Calculated properties

[DFT (PBEsol)] cubic calcium metasilicate perovskite, -4.5% uniaxial strain along [001], other dimensions held: electron band mass = 0.44 m_0
[HSE06 hybrid DFT] BaAl2TiO6 [R-3], R-3 order with 33% unlike pairs: cell volume per atom = 13.7 Å3/atom
[rVV10] CH3F2NOS [P-1], at 0.5 GPa: cell volume per atom = 10.7 Å3/atom
[HSE06 hybrid DFT] rock-salt HgSe [Fm-3m], at 3 GPa: electronic density of states near the Fermi level (within about 0.2 eV) = 0.384 states/eV per atom, mean magnitude of the group velocity on the Fermi surface = 6.935 10⁵ m/s